Calculated properties

When tetragonal YNbO4 (I4_1/a) is calculated with hybrid DFT (HSE06), the calculated band-gap energy is 5.46 eV. Experimentally, YNbO4 (C2/c) has an optical gap of 4.1 eV (absorbance spectrum).
We ran hybrid DFT (HSE06) on Sr5CaAg4Zn2 (C2/m) (at 8 gigapascals) and found that its calculated band-gap energy is 0.00 eV.
When Cs3AuBr2 (I4/mmm) is calculated with revTPSS, the calculated band-gap energy is 2.97 eV.
When monoclinic Y2O3 (C2/m) (uniaxial [100] strain of +2.25%) is calculated with DFT (r2SCAN), the calculated band-gap energy is 4.56 eV. When unstrained Y2O3 (cubic, Ia-3) is measured, the band gap is 5.6 eV.
We ran hybrid DFT (HSE06) on YAgS2 (Pmm2) (on the lattice of YAgSe2) and found that its calculated band-gap energy is 0.98 eV.
When Sr2CP2ClBr (Cm) is calculated with hybrid DFT (HSE06), the calculated band-gap energy is 2.23 eV.
When Ag3TaSSe3 (R3m) ((0001) in-plane biaxial strain of -0.75%) is calculated with hybrid DFT (HSE06), the calculated band-gap energy is 2.45 eV.
We ran vdW-DF-cx on Co2CrSe4 (P-42m) (in the Co2CrS4 lattice) and found that its calculated band-gap energy is 0.00 eV.
When RbGeP (R3m) is calculated with hybrid DFT (HSE06), the calculated band-gap energy is 1.25 eV.
When NaSr2AgCl6 (R3) is calculated with DFT (LDA), the calculated band-gap energy is 3.16 eV.
We ran DFT (r2SCAN) on Cs6OTe2 (P-3m1) and found that its calculated band-gap energy is 2.13 eV.
We ran r2SCANh on ScInZnSe3 (Cmcm) ((010) in-plane biaxial strain of +2%) and found that its calculated band-gap energy is 1.94 eV.
When HfZr3O8 (C222) is calculated with hybrid DFT (HSE06), the calculated band-gap energy is 5.64 eV.
When Ga3AlPAs3 (Pmm2) is calculated with r2SCAN50, the calculated band-gap energy is 4.04 eV.
We ran DFT (r2SCAN) on In4Ga3As7 (R3m) (remark: doubtful: the gap is so narrow that the bands may be crossed or inverted) and found that its calculated band-gap energy is 0.10 eV.
When Ge2SSeTe2 (P3m1) (in the Sn2SSeTe2 lattice) is calculated with rVV10, the calculated band-gap energy is 0.00 eV.